Relaxed structures from a DFT study of one Zr atom on free-standing monolayer 1H-TaS2 with O in place of one S of the upper face

They can include metastable forms and reference structures, such as a clean host or a free molecule. Learned potentials proposed many of the starting structures, and made any amorphous part.

A slab (OS31Ta16Zr, net moment 2 μB), relaxed in rev-vdW-DF2:
49
Lattice="13.3021 0 0 -6.6511 11.52 0 0 0 17" pbc="T T F"
S 6.632 11.512 6.498
S 1.663 2.893 6.62
S 4.983 2.885 6.624
S 11.618 2.894 6.642
S 3.319 5.768 6.646
S 8.312 8.614 6.644
S -3.318 11.518 6.619
S 8.322 2.907 6.684
S 0.004 5.773 6.681
S 6.669 5.77 6.678
S 9.958 5.75 6.706
S -1.651 8.634 6.682
S 1.679 8.649 6.687
S 4.979 8.639 6.692
S -0.003 11.513 6.653
S 3.316 11.511 6.692
Ta 1.629 0.941 8.121
Ta 11.688 0.958 8.136
Ta 6.677 9.651 8.136
Ta 4.984 0.994 8.199
Ta 8.269 0.986 8.212
Ta 0.002 3.811 8.203
Ta 3.348 3.833 8.201
Ta 6.604 3.826 8.228
Ta -1.673 6.704 8.25
Ta 1.693 6.731 8.238
Ta 4.98 6.667 8.215
Ta -3.348 9.614 8.2
Ta 0.029 9.615 8.236
Ta 10.006 3.809 8.265
Ta 8.307 6.748 8.264
Ta 3.334 9.599 8.27
O 0.118 0.071 9.281
S 3.278 0.023 9.734
S 1.658 2.831 9.737
S 6.616 0.013 9.782
S 9.902 0.09 9.832
S -1.599 2.799 9.806
S 4.96 2.87 9.794
S 8.293 2.898 9.79
S 0.011 5.74 9.783
S 3.318 5.729 9.794
S 6.65 5.745 9.797
S 9.966 5.757 9.822
S 5.033 8.537 9.837
S 1.667 8.642 9.827
S -5.028 8.735 9.799
S -1.678 8.659 9.778
Zr 5.406 10.81 10.502

A slab (OS31Ta16Zr, net moment 2 μB), relaxed in rev-vdW-DF2:
49
Lattice="13.3021 0 0 -6.6511 11.52 0 0 0 17" pbc="T T F"
Zr -4.929 10.525 6.349
S 13.064 0.138 7.021
S 3.529 0.139 7.33
S 1.683 2.911 7.314
S 8.296 8.393 7.33
S -1.635 8.624 7.336
S 4.972 8.606 7.314
S 6.689 0.04 7.432
S 9.923 0.054 7.438
S 11.565 2.899 7.438
S 3.349 5.746 7.389
S 9.961 5.707 7.432
S -0.015 5.768 7.396
S 1.648 8.649 7.396
S 5.031 2.912 7.476
S 8.314 2.88 7.483
S 6.644 5.706 7.476
Ta 1.569 0.951 8.79
Ta 6.612 9.686 8.79
Ta 11.7 0.925 8.945
Ta 0.015 3.803 8.924
Ta -1.701 6.721 8.949
Ta 1.696 6.7 8.94
Ta -3.32 9.597 8.857
Ta -0.02 9.632 8.948
Ta 3.365 9.605 8.924
Ta 5.061 0.988 9.039
Ta 3.302 3.84 8.973
Ta 8.325 6.642 9.039
Ta 4.977 6.741 8.973
Ta 8.287 0.988 9.055
Ta 6.683 3.821 9.082
Ta 9.938 3.849 9.055
O -6.61 11.496 9.778
S -5.043 8.74 10.402
S -3.44 11.517 10.402
S -1.622 2.826 10.524
S 1.635 2.779 10.461
S -0.007 5.752 10.482
S 3.325 5.76 10.54
S 1.665 8.65 10.482
S -1.699 8.661 10.473
S 5.062 8.714 10.461
S 3.393 11.511 10.524
S 4.938 2.888 10.591
S -3.299 5.789 10.6
S 6.619 5.799 10.592
S -0.012 11.482 10.6
S 8.336 2.866 10.651

A slab (OS31Ta16Zr, net moment 2 μB), relaxed in rev-vdW-DF2:
49
Lattice="13.3021 0 0 -6.6511 11.52 0 0 0 17" pbc="T T F"
S -0.053 0.118 5.634
S 6.596 0.021 5.814
S 9.952 0.042 5.782
S 11.577 2.931 5.8
S 1.699 2.951 5.78
S -0.026 5.796 5.826
S 3.292 5.791 5.784
S 9.941 5.764 5.839
S -1.651 8.668 5.796
S 1.63 8.653 5.77
S -3.362 11.51 5.85
S 4.961 2.884 5.871
S 8.262 2.869 5.864
S 6.676 5.761 5.868
S 8.178 8.701 6.089
Ta 1.501 1.024 7.22
Ta 11.73 0.981 7.274
Ta -0.008 3.848 7.342
Ta 4.966 6.525 7.342
Ta -3.313 9.495 7.329
Ta 8.224 0.935 7.418
Ta 5.008 0.97 7.419
Ta 9.927 3.839 7.404
Ta 3.322 3.885 7.414
Ta -1.706 6.757 7.393
Ta 1.668 6.759 7.375
Ta -0.005 9.653 7.391
Ta 3.08 9.73 7.364
Ta 6.618 3.805 7.456
Ta 8.395 6.688 7.459
S 5.321 8.89 7.649
O -0.032 0.239 8.521
S 10.05 0.034 8.923
S 11.636 2.848 8.904
S 1.624 2.852 8.91
S -0.004 5.773 8.91
S -3.501 11.489 8.909
S 8.305 2.845 8.99
S 4.914 2.86 8.999
S -3.284 5.713 9.007
S 3.301 5.821 8.993
S -1.653 8.663 8.968
S 1.656 8.661 8.984
S -0.05 11.511 9.015
S 6.628 5.725 9.091
S -4.733 8.44 9.302
Ta 6.278 8.084 9.61
Zr -5.763 10.71 9.856
S 5.892 9.573 11.366

A slab (OS31Ta16Zr, net moment 2 μB), relaxed in rev-vdW-DF2:
49
Lattice="13.3021 0 0 -6.6511 11.52 0 0 0 17" pbc="T T F"
S -0.013 0.426 6.102
S 6.928 5.571 6.22
S -4.702 8.535 6.217
S 3.109 5.744 6.362
S 5.02 2.805 6.515
S 1.732 2.962 6.516
S -3.198 5.73 6.482
S 3.352 0.032 6.552
S 8.426 2.772 6.594
S -1.679 2.952 6.565
S 0.015 5.837 6.583
S -1.543 8.689 6.607
S 0.074 11.499 6.639
S 1.784 8.753 6.814
S 3.417 11.446 6.844
S 4.86 8.598 7.312
Zr 6.953 9.892 7.352
Ta 5.102 6.222 7.505
Ta 8.444 6.701 7.928
Ta 1.636 1.045 8.033
Ta 11.814 1.083 8.139
Ta 6.698 3.755 8.058
Ta 0.024 3.9 8.093
Ta 3.405 3.854 8.067
Ta 9.995 3.907 8.145
Ta -1.703 6.766 8.14
Ta -3.306 9.58 8.087
Ta 5.043 0.949 8.157
Ta 1.655 6.748 8.176
Ta 8.301 0.96 8.271
Ta 0.003 9.659 8.267
Ta 3.216 9.707 8.715
O 0.04 0.063 8.866
S 6.689 5.767 9.493
S 3.513 5.926 9.518
Ta 5.795 8.006 9.523
S 8.065 8.766 9.469
S 3.241 0.033 9.623
S 1.711 2.923 9.636
S 5.005 2.895 9.667
S 8.332 2.944 9.724
S -1.609 2.953 9.707
S 0.001 5.78 9.697
S 9.915 5.847 9.678
S -1.727 8.671 9.735
S 6.619 0.039 9.825
S 10.11 0.308 9.869
S 1.502 8.552 9.932
S 4.433 9.189 10.898

A slab (OS31Ta16Zr, net moment 2 μB), relaxed in rev-vdW-DF2:
49
Lattice="13.3021 0 0 -6.6511 11.52 0 0 0 17" pbc="T T F"
S 3.31 10.761 6.111
S 5.22 8.528 7.134
S 1.494 8.549 7.164
S 3.392 0.003 7.324
S 3.362 5.708 7.292
S 6.729 5.702 7.336
S -4.918 8.609 7.273
S -1.649 8.616 7.318
S 13.065 0.125 7.417
S 1.654 2.885 7.405
S 5.015 2.886 7.399
S -3.27 5.671 7.415
S -0.001 5.747 7.375
S 6.715 0.06 7.466
Ta 10.215 0.993 7.514
S 8.496 2.78 7.452
S -1.609 2.872 7.707
Ta 3.374 9.486 8.346
Ta 1.728 6.709 8.84
Ta 5.018 6.697 8.82
Ta 6.805 9.635 8.795
Ta 1.748 0.894 8.857
Ta 3.336 3.855 8.935
Ta 8.362 6.705 8.908
Ta -1.658 6.754 8.945
Ta -3.298 9.571 8.889
Ta -0.034 9.601 8.877
Ta 4.982 0.995 8.985
Ta 6.682 3.831 8.956
Ta 0.106 3.958 9.055
Ta 10.001 3.981 9.176
Ta 8.01 1.158 9.309
Zr 12.214 1.139 9.752
S 3.377 11.484 9.78
O -6.311 11.317 10.09
S 1.811 8.754 10.238
S 4.98 8.783 10.201
S 3.376 5.829 10.443
S -4.989 8.669 10.445
S 1.664 2.771 10.531
S 4.974 2.925 10.521
S 6.649 5.829 10.451
S 0.095 5.914 10.518
S -1.634 8.663 10.482
S -3.335 11.501 10.483
S -3.323 5.912 10.596
S -0.122 11.396 10.645
S 8.293 3.027 10.737
S -1.615 3.24 10.889

A slab (OS31Ta16Zr, net moment 2 μB), relaxed in rev-vdW-DF2:
49
Lattice="13.3021 0 0 -6.6511 11.52 0 0 0 17" pbc="T T F"
Zr -0.004 1.994 6.348
S 6.654 11.249 7.016
S 3.362 0.007 7.312
S 9.94 0.007 7.311
S 1.884 2.987 7.329
S 11.416 2.995 7.33
S 0.002 5.799 7.326
S 6.648 0.029 7.392
S 3.377 5.779 7.425
S 9.917 5.788 7.433
S -1.664 8.631 7.392
S 1.664 8.625 7.388
S 5.002 8.576 7.425
S 8.293 8.575 7.422
S 5.032 2.908 7.48
S 8.258 2.909 7.487
S 6.644 5.769 7.471
Ta 1.607 0.879 8.789
Ta 11.696 0.886 8.789
Ta 0.001 3.852 8.853
Ta -1.671 6.679 8.941
Ta 1.682 6.683 8.943
Ta -3.352 9.63 8.917
Ta 0.011 9.628 8.937
Ta 3.349 9.63 8.919
Ta 6.652 9.663 8.932
Ta 4.978 0.942 8.973
Ta 8.333 0.939 8.972
Ta 3.384 3.9 9.04
Ta 9.918 3.904 9.039
Ta 4.999 6.694 9.047
Ta 8.281 6.696 9.047
Ta 6.644 3.898 9.081
O -0.004 0.05 9.77
S -1.608 2.79 10.393
S 1.602 2.787 10.397
S 3.222 0.029 10.456
S 6.649 0.001 10.533
S 10.081 0.029 10.458
S 0.001 5.726 10.472
S -1.676 8.646 10.475
S 1.675 8.641 10.482
S -5.018 8.717 10.521
S 5.01 8.715 10.52
S 4.966 2.839 10.588
S 8.323 2.84 10.58
S -3.297 5.793 10.589
S 3.287 5.783 10.598
S 6.644 5.802 10.652

A slab (OS31Ta16Zr, net moment 2 μB), relaxed in rev-vdW-DF2:
49
Lattice="13.3021 0 0 -6.6511 11.52 0 0 0 17" pbc="T T F"
Zr 1.762 1.026 6.199
S 6.579 11.475 7.27
S 11.604 2.878 7.621
S 1.664 2.981 7.576
S -0.008 5.784 7.649
S 9.96 5.76 7.638
S -1.655 8.623 7.647
S 8.295 8.616 7.615
S -3.244 11.473 7.565
S 6.665 0.008 7.665
S 9.969 0.023 7.657
S 4.997 2.886 7.652
S 8.312 2.892 7.669
S 3.341 5.771 7.665
S 6.656 5.761 7.664
S 1.663 8.643 7.679
S 5.004 8.626 7.652
Ta 1.591 0.919 9.105
Ta 5.001 0.983 9.228
Ta 8.31 0.974 9.236
Ta 11.714 0.964 9.17
Ta -0.052 3.837 9.187
Ta 3.359 3.843 9.232
Ta 6.652 3.846 9.236
Ta 9.978 3.873 9.22
Ta -1.685 6.702 9.216
Ta 1.672 6.691 9.229
Ta 5 6.711 9.236
Ta 8.323 6.717 9.22
Ta -3.357 9.566 9.186
Ta -0.026 9.613 9.228
Ta 3.364 9.614 9.212
Ta 6.692 9.658 9.166
O 6.625 11.509 10.055
S 3.245 0.006 10.694
S 1.624 2.816 10.69
S 6.644 0.01 10.796
S 10.041 0.025 10.76
S 11.641 2.824 10.755
S 4.978 2.873 10.798
S 8.326 2.892 10.79
S -0.009 5.744 10.775
S 3.33 5.756 10.801
S 6.663 5.774 10.796
S 9.968 5.767 10.797
S -1.692 8.646 10.775
S 1.674 8.653 10.766
S 5.043 8.691 10.763
S 8.267 8.683 10.76

A slab (OS31Ta16Zr, net moment 2 μB), relaxed in rev-vdW-DF2:
49
Lattice="13.3021 0 0 -6.6511 11.52 0 0 0 17" pbc="T T F"
S 0.015 0.003 6.498
S 6.64 0.005 6.647
S 9.958 0.013 6.627
S -1.672 2.909 6.624
S 1.686 2.907 6.639
S 8.306 2.899 6.623
S -3.325 5.785 6.647
S 4.987 8.628 6.639
S 3.33 0.006 6.689
S 4.969 2.913 6.672
S -0.002 5.787 6.681
S 3.342 5.762 6.703
S 6.625 5.778 6.676
S 1.649 8.65 6.677
S -4.983 8.653 6.684
S -1.686 8.668 6.684
Ta 1.61 0.973 8.134
Ta 11.679 0.952 8.123
Ta 6.626 9.657 8.135
Ta 5.035 1.004 8.211
Ta 8.296 1.006 8.198
Ta 0.007 3.817 8.198
Ta 6.679 3.829 8.227
Ta 9.943 3.846 8.197
Ta -1.681 6.748 8.233
Ta 1.682 6.729 8.249
Ta 8.311 6.685 8.211
Ta -0.019 9.619 8.234
Ta 3.357 9.623 8.199
Ta 3.305 3.829 8.262
Ta 4.997 6.766 8.262
Ta -3.336 9.613 8.265
O 13.183 0.081 9.281
S 10.013 0.04 9.726
S 11.636 2.849 9.728
S 6.674 0.024 9.786
S 3.394 0.102 9.83
S 1.601 2.813 9.803
S 4.999 2.907 9.799
S 8.332 2.884 9.791
S 9.977 5.746 9.784
S -0.012 5.753 9.776
S 3.332 5.768 9.822
S 6.645 5.755 9.794
S 8.27 8.546 9.836
S -1.673 8.66 9.821
S 1.674 8.675 9.782
S 5.026 8.748 9.804
Zr -5.409 10.815 10.502

A slab (OS31Ta16Zr, net moment 2 μB), relaxed in rev-vdW-DF2:
49
Lattice="13.3021 0 0 -6.6511 11.52 0 0 0 17" pbc="T T F"
S 0.972 3.157 6.107
S 11.423 2.698 7.112
S -0.035 5.937 7.101
S 9.914 5.745 7.26
S 4.898 8.489 7.304
S 1.597 8.597 7.277
S 8.296 8.637 7.336
S -1.713 8.686 7.287
S 3.211 11.433 7.256
S 6.667 11.478 7.304
S 6.545 0.026 7.383
S 8.264 2.834 7.367
S 6.652 5.705 7.404
Ta 2.626 2.548 7.532
S 3.18 0.196 7.58
S 5.018 2.854 7.628
S 3.255 5.435 7.552
Ta -0.122 3.868 8.299
Ta 11.544 0.769 8.758
Ta 9.981 3.827 8.816
Ta -1.713 6.709 8.779
Ta 1.628 6.73 8.847
Ta 6.534 9.524 8.806
Ta 8.286 0.895 8.921
Ta 8.329 6.691 8.9
Ta 3.232 9.521 8.861
Ta -3.314 9.583 8.913
Ta -0.044 9.602 8.886
Ta 6.765 3.838 9.049
Ta 4.999 6.647 8.963
Ta 5.104 0.86 9.161
Zr 1.453 0.497 9.574
Ta 3.831 4.006 9.624
S 1.658 2.972 9.749
O 6.308 11.282 10.007
S -1.477 2.767 10.166
S -0.028 5.58 10.206
S -3.266 5.717 10.409
S -1.665 8.544 10.426
S 1.599 8.581 10.441
S 4.951 8.612 10.437
S 8.249 8.714 10.433
S 3.347 11.444 10.429
S 8.488 2.812 10.493
S 6.716 5.8 10.549
S 0.11 11.395 10.585
S 3.22 5.983 10.699
S -3.16 11.367 10.776
S 5.296 2.725 10.893

A slab (OS31Ta16Zr, net moment 2 μB), relaxed in rev-vdW-DF2:
49
Lattice="13.3021 0 0 -6.6511 11.52 0 0 0 17" pbc="T T F"
S 12.349 0.151 5.913
S 1.115 2.429 7.03
Zr -5.678 11.23 7.144
S 11.446 3.081 7.177
S 3.085 11.363 7.327
S 0.063 5.828 7.449
S -3.097 11.437 7.373
S 8.201 2.895 7.53
S 9.876 5.845 7.508
S -1.647 8.626 7.499
S 1.678 8.552 7.544
S 0.039 11.506 7.549
S 8.225 8.772 7.62
S 6.565 5.724 7.709
S 5.01 8.607 7.726
S 4.677 2.84 7.914
S 3.35 5.616 7.933
Ta 11.553 0.972 8.342
Ta 2.542 1.832 8.753
Ta -0.04 3.853 8.793
O 6.573 11.343 8.922
Ta 9.95 3.869 8.981
Ta -1.677 6.706 9.045
Ta 8.339 0.975 9.075
Ta 0.031 9.531 9.101
Ta -3.198 9.568 9.115
Ta 3.245 9.585 9.117
Ta 5.238 0.816 9.246
Ta 1.638 6.751 9.223
Ta 8.275 6.757 9.171
Ta 6.666 3.779 9.252
Ta 5.042 6.731 9.365
Ta 6.566 9.384 9.471
Ta 3.699 4.023 9.928
S 11.757 2.643 10.227
S 10.263 0.076 10.383
S 3.168 0.094 10.465
S 1.587 3.013 10.575
S -0.052 5.621 10.579
S -3.294 5.723 10.621
S 8.478 2.845 10.664
S -1.636 8.595 10.673
S 1.645 8.676 10.742
S 6.755 5.733 10.818
S -4.898 8.689 10.803
S 0.181 11.425 10.758
S 4.891 8.731 10.944
S 5.29 2.756 11.087
S 3.257 6.044 11.061

A slab (OS31Ta16Zr, net moment 2 μB), relaxed in rev-vdW-DF2:
49
Lattice="13.3021 0 0 -6.6511 11.52 0 0 0 17" pbc="T T F"
S 12.452 0.494 6.087
Zr -5.669 10.959 7.091
S -1.656 3.129 7.392
S 3.116 11.396 7.392
S 6.617 -0.001 7.646
S 8.277 2.905 7.56
S -3.338 5.797 7.645
S 0.006 5.806 7.596
S 1.63 8.618 7.596
S -1.708 8.671 7.641
S 3.35 0.027 7.67
S 1.654 2.756 7.659
S 4.995 2.876 7.658
S 3.357 5.746 7.659
S 6.661 5.763 7.658
S 8.306 8.613 7.669
S 5.094 8.716 7.658
Ta 11.543 1.02 8.516
Ta 8.339 0.99 9.108
Ta 9.966 3.809 9.107
Ta 0.043 3.869 9.102
Ta 3.325 9.555 9.101
O -6.613 11.502 9.054
Ta 4.984 0.958 9.248
Ta 3.354 3.799 9.219
Ta 6.685 3.825 9.204
Ta 1.67 6.72 9.19
Ta 5.042 6.723 9.219
Ta 8.318 6.732 9.247
Ta -1.641 6.759 9.198
Ta -0.018 9.568 9.199
Ta -3.303 9.592 9.276
Ta 1.825 1.01 9.424
Ta 6.692 9.441 9.423
S 10.201 0.039 10.453
S 11.721 2.673 10.453
S 6.739 0.007 10.729
S 8.373 2.85 10.723
S -3.284 5.687 10.729
S 0.007 5.722 10.733
S 3.349 5.751 10.746
S 1.704 8.66 10.733
S 1.63 2.918 10.829
S 5.021 2.892 10.786
S 6.661 5.733 10.786
S -1.64 8.631 10.807
S 4.943 8.656 10.828
S -4.937 8.601 10.913
S -3.262 11.501 10.913

A slab (OS31Ta16Zr, net moment 2 μB), relaxed in rev-vdW-DF2:
49
Lattice="13.3021 0 0 -6.6511 11.52 0 0 0 17" pbc="T T F"
S 9.952 0.132 5.805
S -0.014 0.15 5.765
S 1.482 8.584 5.839
S 3.26 5.76 5.928
S 6.544 0.018 5.999
S 1.699 2.931 5.965
S 8.277 2.924 6.042
S 11.58 2.976 5.971
S -0.082 5.8 6.041
S 4.985 2.865 6.076
S 6.813 5.866 6.118
S -3.37 5.892 6.153
S -1.811 8.655 6.177
S -3.397 11.349 6.201
Ta 2.924 9.798 7.281
Ta 1.546 1.041 7.437
Ta 11.769 0.976 7.375
Ta 8.227 0.927 7.538
Ta 0.003 3.859 7.539
Ta 4.948 6.37 7.49
Ta 1.633 6.726 7.536
S 7.667 9.103 7.507
Ta 4.997 0.952 7.636
Ta 3.326 3.843 7.595
Ta 6.647 3.858 7.647
Ta 9.957 3.858 7.598
Ta -0.023 9.644 7.595
Ta -1.671 6.744 7.726
S 4.93 8.716 7.798
Ta 8.506 6.706 7.918
Ta -3.246 9.475 7.949
O -0.018 0.281 8.655
S 3.419 11.514 8.969
S 8.328 2.823 9.147
S 11.652 2.796 9.061
S 1.635 2.856 9.108
S 1.72 8.676 9.08
S 6.657 0.013 9.184
S 4.958 2.868 9.178
S 0.07 5.737 9.152
S 3.291 5.787 9.168
S 3.263 0.074 9.299
S -3.213 5.601 9.334
S -1.479 8.647 9.347
S 6.632 5.734 9.351
Ta 6.404 8.143 9.527
Zr -5.622 10.63 9.832
S -4.452 8.264 9.999
S 5.855 9.598 11.235

A slab (OS31Ta16Zr, net moment 2 μB), relaxed in rev-vdW-DF2:
49
Lattice="13.3021 0 0 -6.6511 11.52 0 0 0 17" pbc="T T F"
S -0.019 0.144 5.227
S 9.971 0.08 5.436
S 3.313 0.084 5.478
S 6.618 0.084 5.457
S 4.968 2.946 5.528
S 8.292 2.949 5.535
S -1.691 2.97 5.484
S 1.674 2.963 5.539
S -3.348 5.815 5.539
S 3.322 5.844 5.536
S 0.01 5.855 5.508
S -4.966 8.612 5.485
S -1.67 8.705 5.5
S 1.659 8.678 5.455
S 6.621 5.854 5.576
Zr 6.769 9.825 6.949
Ta 1.597 0.966 7.022
Ta 11.681 1.002 6.97
Ta -3.33 9.684 7.042
Ta 0.014 9.712 7.034
Ta 4.992 0.994 7.065
Ta 8.27 0.96 7.059
Ta -0.039 3.946 7.064
Ta 3.35 3.914 7.113
Ta 6.625 3.877 7.116
Ta 9.962 3.909 7.095
Ta 8.369 6.73 7.141
Ta -1.667 6.789 7.077
Ta 1.68 6.807 7.092
Ta 3.094 9.785 7.055
Ta 4.956 6.536 7.182
O -0.048 0.18 7.983
S 4.845 8.742 8.281
S 3.275 0.101 8.604
S 6.627 0.058 8.645
S 10.024 0.12 8.617
S -1.646 2.88 8.604
S 1.615 2.895 8.599
S 8.316 2.881 8.635
S 0.003 5.842 8.643
S -1.649 8.741 8.599
S 4.95 2.88 8.665
S -3.29 5.805 8.689
S 3.247 5.782 8.741
S 1.602 8.728 8.668
S -4.892 8.796 8.728
S 6.685 5.656 8.788
Ta 6.496 7.826 9.639
S 6.164 8.041 11.773
